Computed values

When the 96 O atoms in am-InGaZnO4 (defect-free, quenched sample 7) is calculated with r2SCAN with semicore states (remark: such values missed their lab check; a learned potential made the glass), the avg. ¹⁷O QCC magnitude (C_Q, all sites) is 3.53 MHz, the ⟨abs(C_Q)⟩ of ¹⁷O over the 42 sites with 3 metal–O bonds each is 4.65 MHz and the ⟨abs(C_Q)⟩ of ¹⁷O over the 54 sites with 4 metal–O bonds each is 2.65 MHz. When the 108 O atoms in a-In-Ga-O (cation ratio In:Ga = 2:1) (defect-free, quenched sample 1) is calculated with r2SCAN (remark: such values missed their lab check; a learned potential made the glass), the avg. ¹⁷O QCC magnitude (C_Q, all sites) is 3.90 MHz, the ⟨abs(C_Q)⟩ of ¹⁷O over the 60 sites with 3 metal–O bonds each is 4.90 MHz and the ⟨abs(C_Q)⟩ of ¹⁷O over the 48 sites with 4 metal–O bonds each is 2.65 MHz. When the 91 O atoms in amorphous In-Ga-Zn-O (In:Ga:Zn = 2:1:2) (defect-free, quenched sample 1) is calculated with r2SCAN with semicore states (remark: such values missed their lab check; a learned potential made the glass), the avg. ¹⁷O QCC magnitude (C_Q, all sites) is 3.15 MHz, the ⟨abs(C_Q)⟩ of ¹⁷O over the 37 sites with 3 metal–O bonds each is 4.41 MHz and the ⟨abs(C_Q)⟩ of ¹⁷O over the 54 sites with 4 metal–O bonds each is 2.29 MHz. When the 102 O atoms in amorphous In-Zn oxide (In:Zn = 5:1) (defect-free, quenched sample 2) is calculated with LAK on r2SCAN geometries (remark: such values missed their lab check; a learned potential made the glass), the avg. ¹⁷O QCC magnitude (C_Q, all sites) is 2.77 MHz, the ⟨abs(C_Q)⟩ of ¹⁷O over the 30 sites with 3 metal–O bonds each is 4.10 MHz and the ⟨abs(C_Q)⟩ of ¹⁷O over the 71 sites with 4 metal–O bonds each is 2.24 MHz.